MACE-MPA-0 (machine-learned potential) run on HfRhPtIn [I-4m2, #119] finished: c44 = 80.40 GPa, Poisson's ratio (Voigt–Reuss–Hill average) = 0.360, polycrystalline longitudinal sound velocity = 4.190 km s⁻¹, isotropic aggregate VS = 1.958 km s⁻¹, θD from elastic constants = 253.6 K
MACE-MPA-0 (machine-learned potential) run on Cd4La3GdPd8 [R-3m, #166] finished: c44 = 22.81 GPa, highest Γ-point phonon frequency of the simulation cell = 165.7 1/cm, Poisson's ratio (Voigt–Reuss–Hill average) = 0.329, polycrystalline longitudinal sound velocity = 3.349 km s⁻¹, isotropic aggregate VS = 1.692 km s⁻¹, θD from elastic constants = 200.7 K
LDA run on RhIn2 [Fm-3m, #225] finished: c44 = 33.42 GPa, Poisson's ratio (Voigt–Reuss–Hill average) = 0.373, polycrystalline longitudinal sound velocity = 4.214 km s⁻¹, isotropic aggregate VS = 1.896 km s⁻¹, θD from elastic constants = 234.2 K
PET-OMat-S (machine-learned potential) run on Hf6CrPb2 [P-62m, #189] finished: c44 = 70.40 GPa, highest Γ-point phonon frequency of the simulation cell = 269.8 1/cm, Poisson's ratio (Voigt–Reuss–Hill average) = 0.309, polycrystalline longitudinal sound velocity = 3.448 km s⁻¹, isotropic aggregate VS = 1.812 km s⁻¹, θD from elastic constants = 215.9 K
PBEsol run on KTlCl2 [Fm-3m, #225] finished: c44 = 9.12 GPa, Poisson's ratio (Voigt–Reuss–Hill average) = 0.298, polycrystalline longitudinal sound velocity = 2.947 km s⁻¹, isotropic aggregate VS = 1.580 km s⁻¹, θD from elastic constants = 176.4 K
PET-OMat-S (machine-learned potential) run on Sc5PtAu4 [P4/mmm, #123] finished: c44 = 44.87 GPa, Poisson's ratio (Voigt–Reuss–Hill average) = 0.382, polycrystalline longitudinal sound velocity = 3.708 km s⁻¹, isotropic aggregate VS = 1.623 km s⁻¹, θD from elastic constants = 203.0 K
MACE-MPA-0 (machine-learned potential) run on HfTi3C2N2 [R3m, #160] finished: c44 = 200.1 GPa, Poisson's ratio (Voigt–Reuss–Hill average) = 0.223, polycrystalline longitudinal sound velocity = 8.419 km s⁻¹, isotropic aggregate VS = 5.026 km s⁻¹, θD from elastic constants = 756.2 K
SevenNet-l3i5 (machine-learned potential) run on RuCo6 [R-3, #148] finished: c44 = 70.15 GPa, Poisson's ratio (Voigt–Reuss–Hill average) = 0.320, polycrystalline longitudinal sound velocity = 5.765 km s⁻¹, isotropic aggregate VS = 2.964 km s⁻¹, θD from elastic constants = 441.9 K
PET-OMat-S+D3(BJ) (machine-learned potential) run on Hf4TeS3H4Br4 [R3m, #160] finished: c44 = 3.30 GPa, highest Γ-point phonon frequency of the simulation cell = 1389 1/cm, enthalpy of mixing ΔH_mix from the R3m end members HfSHBr and HfTeHBr = 4.471 meV per atom, Poisson's ratio (Voigt–Reuss–Hill average) = 0.291
SevenNet-l3i5 (machine-learned potential) run on Fe3Co2Ni5 [P3m1] finished: c44 = 69.70 GPa, Poisson's ratio (Voigt–Reuss–Hill average) = 0.325
MACE-MPA-0 (machine-learned potential) run on PbSnSSe [R3m, #160] finished: c44 = 26.27 GPa, Poisson's ratio (Voigt–Reuss–Hill average) = 0.317, polycrystalline longitudinal sound velocity = 3.263 km s⁻¹, isotropic aggregate VS = 1.688 km s⁻¹, θD from elastic constants = 186.3 K
SevenNet-0 (machine-learned potential) run on Cd5OS4 [I-4m2, #119] finished: c44 = 21.26 GPa, Poisson's ratio (Voigt–Reuss–Hill average) = 0.380, polycrystalline longitudinal sound velocity = 4.015 km s⁻¹, isotropic aggregate VS = 1.766 km s⁻¹, θD from elastic constants = 205.2 K
EAM (force field) run on Co3PtPd [R3m] finished: c44 = 56.11 GPa, Poisson's ratio (Voigt–Reuss–Hill average) = 0.356, polycrystalline longitudinal sound velocity = 4.718 km s⁻¹, isotropic aggregate VS = 2.233 km s⁻¹, θD from elastic constants = 320.4 K
PET-MAD-S 1.6 (machine-learned potential) run on TaNb2Mo5 [I4/mmm] finished: c44 = 61.39 GPa, Poisson's ratio (Voigt–Reuss–Hill average) = 0.303, polycrystalline longitudinal sound velocity = 4.980 km s⁻¹, isotropic aggregate VS = 2.645 km s⁻¹, θD from elastic constants = 345.6 K
EAM (force field) run on TiTa5Ni2 [P-4m2, #115] finished: c44 = 16.08 GPa, highest Γ-point phonon frequency of the simulation cell = 369.6 1/cm, Poisson's ratio (Voigt–Reuss–Hill average) = 0.368, polycrystalline longitudinal sound velocity = 3.660 km s⁻¹, isotropic aggregate VS = 1.672 km s⁻¹, θD from elastic constants = 220.4 K
EAM (force field) run on Co2AgCu3 [P3m1] finished: c44 = 25.20 GPa, Poisson's ratio (Voigt–Reuss–Hill average) = 0.380